DFT results

Calculations on YScGe in No. 129 with PET-OMat-S (machine-learned potential) yield an E_f of -0.74 eV per atom.
Calculations on TiZnBi in No. 139 with AM05 yield an E_f of -0.20 eV per atom.